Q: What does rev-vdW-DF2 give for triclinic Hg2ZnSe3 [P1, #1] (remark: doubtful: the cell and its end members may not have kept one structure)?
A: The mixing energy relative to HgSe and ZnSe in the P3221 structure is 16.85 meV per atom.